Q: What does PBEsol give for Sn(i) diffusion in c-BAs (path: the lowest for long-range travel, charge 0) (remark: not checked against measurements)?
A: The lowest principal value of the elastic dipole difference, saddle point minus orientation-averaged ground state (positive = expansive) is -11.4 eV, the second-largest eigenvalue of the migration dipole tensor P_sad − ⟨Pgs⟩, ground state averaged over its orientations, positive sign for dilation is -5.4 eV and the ΔP_max, largest principal elastic dipole of the transition state after subtracting the orientation-averaged ground-state dipole (positive for dilatation of the crystal) is -1.3 eV.

Task: estimate the PBEsol result for Zr migration by the interstitial mechanism in 3C-SiC in F-43m (path: the lowest for long-range travel, charge +2) (remark: a change of spin could lower the barrier; a rival form or path lies close; not checked against measurements).
Answer: lowest principal value of the elastic dipole difference, saddle point minus orientation-averaged ground state (positive = expansive) -4.7 eV, second-largest eigenvalue of the migration dipole tensor P_sad − ⟨Pgs⟩, ground state averaged over its orientations, positive sign for dilation 1.0 eV and ΔP_max, largest principal elastic dipole of the transition state after subtracting the orientation-averaged ground-state dipole (positive for dilatation of the crystal) 12.8 eV

Q: What does PBEsol give for Cr(i) diffusion in wurtzite BeO in P63mc (path: the lowest for long-range travel, charge 0) (remark: the supercell may bias an open shell's anisotropy; not checked against measurements)?
A: The lowest principal value of the elastic dipole difference, saddle point minus orientation-averaged ground state (positive = expansive) is -10.2 eV, the second-largest eigenvalue of the migration dipole tensor P_sad − ⟨Pgs⟩, ground state averaged over its orientations, positive sign for dilation is -0.2 eV and the ΔP_max, largest principal elastic dipole of the transition state after subtracting the orientation-averaged ground-state dipole (positive for dilatation of the crystal) is 18.6 eV.

Task: estimate the PBEsol result for Pt(i) diffusion in zinc-blende InP (path: the lowest for long-range travel, charge 0) (remark: the same calculation in r2SCAN missed its lab check).
Answer: lowest principal value of the elastic dipole difference, saddle point minus orientation-averaged ground state (positive = expansive) -3.5 eV, second-largest eigenvalue of the migration dipole tensor P_sad − ⟨Pgs⟩, ground state averaged over its orientations, positive sign for dilation -3.5 eV and ΔP_max, largest principal elastic dipole of the transition state after subtracting the orientation-averaged ground-state dipole (positive for dilatation of the crystal) 4.0 eV

Task: estimate the PBEsol result for Sn(i) diffusion in theta-Al2O3 (path: the lowest for long-range travel along one line, charge 0) (remark: a rival form or path lies close; not checked against measurements).
Answer: lowest principal value of the elastic dipole difference, saddle point minus orientation-averaged ground state (positive = expansive) -1.8 eV, second-largest eigenvalue of the migration dipole tensor P_sad − ⟨Pgs⟩, ground state averaged over its orientations, positive sign for dilation 3.0 eV and ΔP_max, largest principal elastic dipole of the transition state after subtracting the orientation-averaged ground-state dipole (positive for dilatation of the crystal) 6.9 eV

Q: What does PBEsol give for Va(Ga)-mediated B(Ga) diffusion in zinc-blende GaSb (path: the lowest for long-range travel, charge -3) (remark: not checked against measurements)?
A: The lowest principal value of the elastic dipole difference, saddle point minus orientation-averaged ground state (positive = expansive) is -5.9 eV, the second-largest eigenvalue of the migration dipole tensor P_sad − ⟨Pgs⟩, ground state averaged over its orientations, positive sign for dilation is 1.7 eV and the ΔP_max, largest principal elastic dipole of the transition state after subtracting the orientation-averaged ground-state dipole (positive for dilatation of the crystal) is 3.2 eV.

Q: What does PBEsol give for He(i) diffusion in ZrSiO4 in I41/amd (path: the lowest for long-range travel along one line, charge 0) (remark: not checked against measurements)?
A: The lowest principal value of the elastic dipole difference, saddle point minus orientation-averaged ground state (positive = expansive) is -0.9 eV, the second-largest eigenvalue of the migration dipole tensor P_sad − ⟨Pgs⟩, ground state averaged over its orientations, positive sign for dilation is -0.2 eV and the ΔP_max, largest principal elastic dipole of the transition state after subtracting the orientation-averaged ground-state dipole (positive for dilatation of the crystal) is 2.0 eV.

Task: estimate the r2SCAN result for Li(i) diffusion in rhombohedral perovskite LaAlO3 (path: the lowest for long-range travel, charge +1) (remark: rough, as the host's stress is far from linear; depends on the cell's size; not checked against measurements).
Answer: lowest principal value of the elastic dipole difference, saddle point minus orientation-averaged ground state (positive = expansive) -7.0 eV, second-largest eigenvalue of the migration dipole tensor P_sad − ⟨Pgs⟩, ground state averaged over its orientations, positive sign for dilation -3.7 eV and ΔP_max, largest principal elastic dipole of the transition state after subtracting the orientation-averaged ground-state dipole (positive for dilatation of the crystal) 20.8 eV